DFT results

compound & symmetry & system & functional & remark & result \\
\hline
Mg-doped antipolar orthorhombic Pbca ZrO2 with 3.12% Mg on the cation sites and 1.56% charge-compensating O vacancies on the O sites & - & film constrained in plane to the (001) net of the polar phase, biaxially strained by -3%, own lowest-energy orientation, alloy modeled by one Zr31MgO63 SQS & DFT (r2SCAN) & not checked against measurements & theoretical band gap (counting any defect levels) 4.19 eV \\
initially bare amorphous HfO2 surface at an adsorbed HCl coverage of 10.0 nm⁻² & - & 1.20 nm^2 surface supercell & r2SCAN+rVV10 & a rebuilt layer, which a real surface needn't reach; from a provisional projection; one patch of a glass that a learned potential made & mean ICOHP of the intact back bonds to O before the modification (surface Hf bonded to 1 Cl of the added atoms) -4.69 eV; mean ICOHP of the intact back bonds to O after the modification (surface Hf bonded to 1 Cl of the added atoms) -4.48 eV \\
Si & Fd-3m, no. 227 & silicon recoil atom, primary knock-on atom with 4 bonds to Si, directed along [-0.17 -0.23 1], 39° from head-on with a bonded neighbor, aimed 1.5 Å wide of the Si atom 1.8 Å ahead, 144-atom system at 0 K & r2SCAN molecular dynamics & not checked against measurements; may be too low, as the damage wasn't relaxed & threshold displacement energy (for any lasting damage) 19.7 eV; threshold displacement energy (for a Frenkel pair, not necessarily of the struck atom) 19.7 eV \\
amorphous mixed oxide of indium, gallium and zinc in the atomic proportions 1:1:2 & - & Zn atom (bonded to 4 O; 3.88 Å from the defect) at an O vacancy holding two H (charge +2; as one H on metal and a hydroxyl; the missing O was bonded to 2 In and 2 Zn; nearest metals Zn at 1.8 Å, In at 2.1 Å, In at 2.4 Å, Zn at 3.0 Å and Ga at 3.4 Å) & DFT (r2SCAN) & such values missed their lab check; a learned potential made the glass & quadrupole coupling C_Q of ⁶⁷Zn -5.0 MHz; field-gradient asymmetry η 0.36 \\